{"formula": "Zr4Sr3BaO12", "sg": "#38", "xc": "SG4", "volume [Å³ per atom]": 14.0}
{"formula": "YGe2TaO8", "sg": "#119", "case": "+3% uniaxial strain parallel to [001]", "xc": "HSE03", "calculated band gap [eV]": 4.80}
{"formula": "CuMnZr2", "sg": "#123", "case": "33% unlike-species pairs, P4/mmm ordering", "xc": "DFT (LDA)", "density of states within about 0.4 eV of the Fermi level [states/eV per atom]": 0.940}
{"formula": "HgZn2S2Te", "sg": "#119", "case": "under 3 GPa", "xc": "DFT (PBEsol)", "volume [Å³ per atom]": 23.0}
{"formula": "CaHfN2O8", "sg": "P-3", "xc": "MACE-MPA-0 (machine-learned potential)", "elastic constant C11 [GPa]": 88.26, "elastic constant C12 [GPa]": 57.26, "elastic constant C13 [GPa]": 47.26, "elastic constant C33 [GPa]": 102.0, "elastic constant C44 [GPa]": 2.51}
{"formula": "BiSeI", "sg": "P21/m", "xc": "optPBE-vdW", "mean electron mass [electron masses]": 0.24}
{"formula": "Ba5Ga5Sn", "sg": "P-6m2", "case": "+3.6% biaxial strain in the (0001) plane", "xc": "r2SCAN+D3(BJ)", "remark": "doubtful", "energy relative to the unstrained cell [meV/atom]": 9.646}
{"formula": "PbCs2F6", "sg": "#225", "xc": "evGW@r2SCAN", "calculated smallest direct gap [eV]": 8.663}
{"formula": "MgVF6", "sg": "P4/mmm", "case": "P4/mmm order with 33% unlike pairs", "xc": "DFT (LDA)", "density of states within about 0.4 eV of the Fermi level [states/eV per atom]": 0.453, "spin polarisation near the Fermi level [%]": 68.24, "largest spin moment on one atom [μB]": 1.049}
{"formula": "A15 Fe", "sg": "Pm-3n", "xc": "OFR2", "net moment [μB per atom]": 2.52, "experiment": "Fe (Im-3m): saturation moment per atom = 2.22 μB (from saturation magnetisation)"}
{"formula": "NiPd2CoFe4", "sg": "#139", "xc": "DFT (r2SCAN)", "lowest optical phonon at the zone centre (negative if imaginary) [cm⁻¹]": 70.35}
{"formula": "Ga3Co4Ge", "sg": "#123", "xc": "PET-OMat-S (machine-learned potential)", "shear modulus (Hill average) [GPa]": 46.01, "Young's modulus (Hill average) [GPa]": 126.1, "elastic constant C11 [GPa]": 196.5, "elastic constant C12 [GPa]": 142.3, "elastic constant C13 [GPa]": 147.3, "elastic constant C33 [GPa]": 186.8}